With r2SCAN, we obtain for Hf4CO2N (space group P4/mmm) an average volume per atom of 11.7 Å³ per atom. With r2SCAN, we obtain for Sn$_{2}$Si$_{5}$C$_{6}$Ge (space group R3m, no. 160) (at 5 gigapascals) an average volume per atom of 12.8 Å³ per atom.